Calculated properties

Crystal	Space group	Theory	Theoretical E_gap [eV]
Ba₃Pd₂O₄Br₂	I4/mmm	r²SCAN+rVV10	0.00